Within r2SCAN+rVV10, the reaction GeH4(g) → GeH3* + H* (dissociative adsorption; GeH3 goes to the Ga atom and H to the N atom) at two bonded surface atoms (bare Ga and bare N) on pristine (11-20) facet of GaN (A_cell = 1.14 nm²) is found to have a ZPE correction to the activation energy relative to the adsorbed state of -0.08 eV, a vibrational zero-point contribution to the saddle-point energy relative to the reactants at infinite separation of -0.05 eV, a zero-point correction to the adsorption energy of the unreacted molecule of 0.03 eV and a zero-point correction to the reaction energy (from the separated reactants to the product) of 0.12 eV.

The reaction O-Si(SiCl3)Cl2* + NH3 → O-Si(SiCl3)Cl(NH2)* + HCl (co-reactant's ligand exchange; following O-H* + Si2Cl6 → O-Si(SiCl3)Cl2* + HCl; the grafted Si is bonded to one O of the surface; SiCl3 = trichlorosilyl) on SiO2(101) surface (α-cristobalite) bearing 4.9 OH/nm² as single silanols (in-plane supercell area 1.63 nm²) was studied in r2SCAN+rVV10 (remark: the saddle covers only part of the step), where its ZPE correction to the activation barrier, relative to the adsorbed state equals -0.09 eV and its change in the transition-state energy on including ZPE, versus separated reactants equals 0.10 eV.

The reaction SiH3Cl(g) → SiH3* + Cl* (dissociative adsorption) at two neighbouring top atoms (bare Si and bare Si) on H/Si(111) surface, H-covered everywhere but the reaction site (in-plane supercell area 1.15 nm²) was studied in r2SCAN+rVV10, where its ZPE correction to the activation barrier, relative to the adsorbed state equals 0.00 eV, its change in the transition-state energy on including ZPE, versus separated reactants equals 0.01 eV, its zero-point correction to E_ads before reaction equals 0.01 eV and its zero-point vibrational contribution to the energy of reaction, with the separated reactants as the zero of energy and the product as the final state equals 0.02 eV.

The etch step *RuCl + *Cl → RuCl2(g) (the Ru is an adatom, and takes Cl from the terrace) on Ru(0001) with a terrace Cl coverage of 4.0 nm⁻² (1.01 nm² slab cell) was studied in r2SCAN+rVV10, where its zero-point-energy contribution to the activation barrier equals -0.01 eV.

The etch step Cl2(g) → Cl (on its neighbour Ge) + Cl (on the site's own Ge), with the surface's Ge-Ge (the named bond) parted (the first reaction of Cl2 near the Ge-Ge back bond of (*Ge)2GeCl2; once the site has reacted with 1 Cl2) on dimer-reconstructed Ge(100)-(2×1) surface with each dimer atom capped by one Cl (1.28 nm² slab cell) was studied in r2SCAN+rVV10 (remark: includes the strain of a crowded layer), where its ZPE correction to the activation energy from the adsorbed state equals -0.01 eV, its difference in zero-point vibrational energy between the transition state and the separated reactants equals 0.00 eV, its ΔZPE of adsorption before reaction equals 0.01 eV and its difference in zero-point vibrational energy between the product and the separated reactants equals 0.04 eV.

The reaction GeH3* + H* → GeH2* + H2(g) (elimination from an adsorbed fragment; the group's H leaves with the other site's H) at the two atoms of one dimer (Ge-GeH3 and Ge-H) on Si(001)-(2×1):H surface, apart from the reacting sites (in-plane supercell area 2.36 nm²) was studied in r2SCAN+rVV10, where its ZPE contribution to the activation energy equals -0.11 eV.

The reaction SiCl4(g) → SiCl3* + Cl* (dissociative adsorption; SiCl3 goes to the C atom and Cl to the Si atom) at two bonded surface atoms (bare Si and bare C) on otherwise H-covered 4H-SiC(11-20) (1.07 nm² cell) was studied in r2SCAN+rVV10, where its ZPE correction to the activation barrier, relative to the adsorbed state equals 0.01 eV, its change in the transition-state energy on including ZPE, versus separated reactants equals 0.02 eV, its zero-point correction to E_ads before reaction equals 0.02 eV and its zero-point vibrational contribution to the energy of reaction, with the separated reactants as the zero of energy and the product as the final state equals 0.06 eV.

The reaction Mo(CO)6 → Mo(CO)5* + CO (neutral ligand's displacement) on hydroxylated monoclinic HfO2(-111), with 2.3 terminal OH and 2.3 bridging OH per nm² (1.31 nm² cell) was studied in r2SCAN+rVV10 (remark: a more strongly bound state lies off this path), where its ZPE correction to the activation barrier, relative to the adsorbed state equals -0.04 eV and its zero-point correction to E_ads before reaction equals 0.03 eV.

The etch step (*N)2SiF2 + HF(g) + NH3(g) → (*N)SiF3 + *NH + NH3(g) (HF breaking the Si-N back bond, with NH3 as the proton's relay; once the site has reacted with 1 HF; the site also has a dative bond to *NH2) on β-Si3N4(0001) with 6.0 OH and 6.0 NH per nm² (1.50 nm² cell) was studied in r2SCAN+rVV10 (remark: a lower adsorbed state, with the proton already passed, may exist; a proton is already shared or passed in the adsorbed state; the saddle covers only a later part of the step; the surface is metastable, as it has a lower form), where its zero-point energy correction to the barrier relative to the adsorbed reactant equals 0.02 eV.